Simulation summary

PBEsol run on CuBi2 in I4/mcm, Ni substituting for Cu, 1 in 8 finished: N(E) within ~0.4 eV of EF = 0.483 states/eV per atom